DFT results

compound & space group & method & maximum local moment m$_{max}$ [μ_B] & magnetic polarization J [T] & Fermi-level spin polarization magnitude [%] & energy by which FM order is favored over the best competing order [meV per magnetic atom] \\
\hline
Mn$_4$Al$_7$ & I4/mmm, No. 139 & r2SCAN & 3.12 & 0.00 & 0.00 & -35 \\